| crystal | symmetry | case | functional | remark | result | experimental value |
|---|---|---|---|---|---|---|
| CrFe2AlB4 | Pmmm | Al-site Zn, on 1 of 4 sublattice sites | r²SCAN | - | substitution energy E_sub 0.9 eV | - |
| CaBi2HfO6 | R3 | Bi-site Hg (site 2 of 2), on 1 of 6 sublattice sites | DFT-LDA | - | computed largest energy gap near the Fermi level 1.453 eV; computed gap between the highest occupied and lowest unoccupied levels 0.000 eV | - |
| BaCaNi4Ge2 | P-6m2 | - | r2SCAN+rVV10 | - | N(E) within ~0.2 eV of EF 0.645 states/eV per atom | - |
| americium(III) oxychloride (AmOCl) | P4/nmm | (100)-oriented surface, d_slab = 5.9 Å | r²SCAN | doubtful | N(E) within ~0.2 eV of EF 0.655 states/eV per atom; spin polarisation in the vicinity of the Fermi level 100 % | - |
| BaIr2In5 | Immm | (100)-oriented surface, d_slab = 4.3 Å | r²SCAN | - | N(E) within ~0.2 eV of EF 0.467 states/eV per atom | - |
| SnGe2 | Pmm2 | Bi substituting for Sn (site 2 of 4), 1 in 8 | r²SCAN | - | substitution energy E_sub 0.8 eV | - |
| Y3PtIn3Sn2 | - | (10-10)-oriented slab, around 13 Å in thickness, indices relative to the ordered structure's axes, outermost Sn exchanged for Si | HSE | - | computed band-gap energy 0.0 eV | - |
| MgNi2Al | Fm-3m | (110)-oriented surface, d_slab = 10.3 Å | DFT-LDA | - | N(E) within ~0.2 eV of EF 0.547 states/eV per atom | - |
| L12 Ni3Fe | Pm-3m | - | GGA-PBEsol | - | N(E) within ~0.4 eV of EF 0.869 states/eV per atom; spin polarisation in the vicinity of the Fermi level -59.85 %; maximum atom-resolved spin moment 2.871 μ_B | ordered moment = 2.97 μB (Cu3Au type (L1_2), for Fe, 298 K, neutron diffraction and magnetization) |
| Y3AuZn2 | P4/mmm | (110)-oriented surface, d_slab = 10.0 Å | r2SCAN-L | - | computed band-gap energy 0.0 eV | - |
| Ti3CrN4 | R-3m | neutral Ti-on-Cr antisite, 32-atom cell | GGA-PBEsol | - | average outward displacement of the defect's nearest neighbors 0.028 Å; maximum host-atom displacement Δr_max 0.046 Å | - |
| ordered NaSe0.5S0.5 | P63mc | - | DFT-LDA | - | electron effective mass m* 0.28 m₀ | - |
| ordered Cs0.5K0.5OsF6 | R-3m | - | SevenNet-0 (machine-learned potential) | - | mean atomic volume 18 Å3/atom | - |
| Cr4Ru | I4/m | (100)-oriented surface, d_slab = 6.4 Å | HSE12s | - | work function Φ 4.3 eV | - |
| La4RhIn | C2/c | (001) surface, 8.4 Å film | GGA-PBEsol | - | N(E) within ~0.2 eV of EF 1.276 states/eV per atom | - |
| Hf2Zr2PtAu3 | I4mm | - | PET-OMat-S (machine-learned potential) | - | speed of sound (shear waves, polycrystal) 2.093 km/s; elastic Debye temperature θD 258.2 K | - |
| In5GaP5As | Pmm2 | - | HSE | - | computed largest energy gap near the Fermi level 1.261 eV; computed gap between the highest occupied and lowest unoccupied levels 1.261 eV | - |
| HgInPSe | R3m | (11-20)-oriented surface, d_slab = 8.4 Å | PET-OMat-S (machine-learned potential) | - | γ_surf 0.3 J/m² | - |
| Ga2Al5P7 | Imm2 | Ni substituting for Ga, 1 in 4 | LDA+U | doubtful: the moment doesn't fit the electron count, so bands are partly filled on this k-mesh | computed gap between the highest occupied and lowest unoccupied levels 0.000 eV | - |
| Y2Co4Si3P | P4mm | neutral missing Y atom (next to 8 Co, 4 P and 4 Si), supercell of 40 atoms | GGA-PBEsol | - | N(E) within ~0.4 eV of EF 0.652 states/eV per atom | - |
| Fe2Al3Si | Fd-3m | Ga substituting for Fe, 1 in 8 | r²SCAN | - | unit cell dimension a 10.75 Å; average distance from the dopant site to its 12 nearest neighbors 2.607 Å; ΔV_atom/V_atom 2.425 % | - |
| ordered Mg0.125Zn0.875S0.5Se0.5 | P3m1 | Se-site I (site 3 of 4), 25% I doping | optB86b-vdW+U | doubtful: the moment doesn't fit the electron count, so bands are partly filled on this k-mesh | cell spin magnetic moment 0.755 μ_B; maximum atom-resolved spin moment 0.195 μ_B | - |
| Pt5AlSn | P4/mmm | neutral interstitial H, supercell of 28 atoms | v2-sregTM | - | N(E) within ~0.4 eV of EF 0.392 states/eV per atom | - |
| TaFe2Pb3O9 | P-3m1 | neutral missing Pb atom (site 2 of 2), supercell of 30 atoms | r²SCAN | - | N(E) within ~0.4 eV of EF 0.084 states/eV per atom; cell spin magnetic moment 16 μ_B; maximum atom-resolved spin moment 3.846 μ_B | - |
| AuAl | I4/mcm | Ni substituting for Al, 1 in 16 | WC | - | N(E) within ~0.4 eV of EF 0.319 states/eV per atom | - |
| La8GeSe7 | I4/mmm | neutral Ge antisite on the Se site (site 1 of 3), 32-atom cell, μi = μi(pure element) | HSE | doubtful: it includes the strain energy of another functional's geometry | energy of formation 1.9 eV | - |
| iron disilicide (FeSi2) | Cmce | - | AM05 | doubtful: it includes the strain energy of another functional's geometry | formation energy per atom -0.6 eV atom⁻¹ | formation enthalpy = -18.6 kcal/mol (298 K) |
| CsVCl6 | F-43m | - | GW (G₀W₀@r2SCAN) | - | computed band-gap energy 3.6 eV | - |
| niobium(IV) oxide (NbO2) | P-1 | - | vdW-DF2 | - | N(E) within ~0.2 eV of EF 0.262 states/eV per atom | - |
| Ir14PtAl3 | Pm | large pair separation | r2SCAN+SOC | - | N(E) within ~0.4 eV of EF 0.804 states/eV per atom | - |
| Sc2Bi2Sb2Te9 | - | sheet | HSE | - | ionization potential 5.5 eV | - |
| RhCo2Ni | P3m1 | (11-20)-oriented surface, d_slab = 5.1 Å | SevenNet-0 (machine-learned potential) | - | γ_surf 2.2 J/m² | - |